Calculated properties

| formula | case | functional | remark | EA [eV] |
|---|---|---|---|---|
| GaTe | sheet, +3% uniaxial strain in its plane, at right angles to a shortest lattice vector, other dimensions held | PBE+D3(BJ) | - | 3.92 |
| WMoS2Se2 | sheet, +0.8% biaxial strain in its plane | PBE+rVV10L | doubtful | 3.86 |
| ordered MoSe0.5S1.5 | two-dimensional (2D) nanosheet, under an in-plane biaxial strain of +1.6% | DFT-PBE | doubtful | 4.22 |
| titanium dibromide | two-dimensional (2D) nanosheet, keeping the ZrBr2 lattice | DFT (LDA) | - | 4.28 |
| boron nitride | two-dimensional (2D) nanosheet | HSE06@PBE | - | 0.98 |
| GST124 | two-dimensional (2D) nanosheet | DFT-PBEsol | - | 4.13 |
| germanium monosulfide | two-dimensional (2D) nanosheet, under an in-plane biaxial strain of +0.5% | DFT-r2SCAN | - | 3.29 |
| antimony sulfide | two-dimensional (2D) nanosheet | DFT (LDA) | - | 4.49 |
| Bi4GeSnTe8 | two-dimensional (2D) nanosheet, uniaxially strained in-plane by +2%, normal to a shortest lattice vector | DFT-PBEsol | doubtful | 5.05 |
| stannous oxide | two-dimensional (2D) nanosheet | r²SCAN+D3(BJ) | - | 2.39 |
| F6SnZr | two-dimensional (2D) nanosheet, under an in-plane biaxial strain of -1% | DFT-PBE | - | 2.02 |
| germanium monoselenide | two-dimensional (2D) nanosheet, +2% in-plane uniaxial strain perpendicular to the shortest lattice vector, other dimensions fixed | DFT-PBEsol | - | 3.48 |
| Sb4Te9Y2 | two-dimensional (2D) nanosheet, keeping the Bi2Sb4Te9 lattice | HSEsol | - | 4.10 |
| Zr3Cl4F2 | sheet | PW91 | - | 2.90 |
| GeS4Sb2 | two-dimensional (2D) nanosheet | HSE06@PBE | doubtful: differences from other cells or methods may come from unequal k-meshes, smearings or other settings | 5.55 |
| SbAlSe2Te | sheet, on the lattice of SbScSe2Te | DFT-r2SCAN | doubtful | 4.41 |
| AgBiPCl | sheet, -1% biaxial strain in its plane | DFT-r2SCAN | doubtful | 3.54 |
| cadmium(II) chloride | two-dimensional (2D) nanosheet | DFT-PBE | - | 3.97 |
| MoSTe | two-dimensional (2D) nanosheet, under an in-plane biaxial strain of -2% | DFT-r2SCAN | doubtful | 3.27 |
| SSeW | two-dimensional (2D) nanosheet | DFT-PBEsol | doubtful | 3.46 |
| Cd2ClP | two-dimensional (2D) nanosheet | DFT-PBE | doubtful | 4.56 |
| GeSb2Se4 | two-dimensional (2D) nanosheet | HSE06@PBE | doubtful | 4.53 |
| MoS3Se3W2 | two-dimensional (2D) nanosheet | DFT-PBEsol | doubtful | 3.83 |
| H8MgY2 | two-dimensional (2D) nanosheet | HSEsol | - | 3.68 |
| gallium(II) sulfide | two-dimensional (2D) nanosheet | DFT-r2SCAN | - | 3.64 |
| S4SnTi | two-dimensional (2D) nanosheet | DFT-PBE | - | 6.34 |
| Bi3SbTe6 | two-dimensional (2D) nanosheet, under an in-plane biaxial strain of +3.2% | HSE06@PBE | - | 4.70 |
| W2S3Se | sheet, +3% uniaxial strain along a shortest lattice vector, other dimensions held | HSE06@PBE | doubtful | 3.28 |
| magnesium aluminum hydride | two-dimensional (2D) nanosheet, under an in-plane biaxial strain of +1.5% | DFT-HSE06 | - | 2.83 |
| SSeZr | two-dimensional (2D) nanosheet | DFT-PBEsol | - | 5.38 |
| NaNbCl6 | sheet, +3% biaxial strain in its plane | DFT-PBEsol | - | 5.35 |
| AsGaSe2Te | two-dimensional (2D) nanosheet | DFT-r2SCAN | doubtful | 5.18 |